First-principles data

Compound & Symmetry & Case & Method & Remark & Result \\
\hline
Ta2O5 (tantalum(V) oxide) & Pmmn, No. 59 & point defect Ge_O (site 1 of 3), 10% Ge doping & HLE17 & doubtful: the moment doesn't fit the electron count, so bands are partly filled on this k-mesh & net spin moment of the cell 0.857 μB; largest spin moment on one atom 0.263 μB \\
AgPdAuSn4 & P2/m, No. 10 & - & PET-MAD-S 1.6 (machine-learned potential) & - & formation energy -0.1 eV/atom \\
Rb2NiBr5 & I4mm, No. 107 & (100) surface plane, thickness t = 18.6 Å & r²SCAN+rVV10 & - & largest spin moment on one atom 0.938 μB \\
HfNi6Ge6 & P6/mmm, No. 191 & (10-11) surface plane, thickness t = 3.8 Å & vdW-DF-cx & - & density of states within about 0.2 eV of the Fermi level 1.043 states/eV per atom \\
La2CoZnBi & P4/mmm, No. 123 & neutral point defect H_i, 30-atom cell, μ_i = μ_i(pure element) & HSE & doubtful: it includes the strain energy of another functional's geometry & formation energy 0.4 eV \\
GaAl6As7 & R3, No. 146 & point defect Se_As (site 1 of 3), substituted fraction x = 1/28 & GGA-PBEsol & doubtful & substitution energy 0.2 eV \\
La3LuW6O24 & P1 & - & r²SCAN & - & onset of strong absorption (10 per μm) 4.471 eV; reflectance at 589 nm 13.47 %; refractive index at 589 nm 2.160; extinction coefficient at 589 nm 0.000; refractive index at 193 nm 2.084; extinction coefficient at 193 nm 1.105 \\
Ni6SiS2 & I4mm, No. 107 & (100) surface plane, thickness t = 3.5 Å & HSE & - & density of states within about 0.2 eV of the Fermi level 0.406 states/eV per atom \\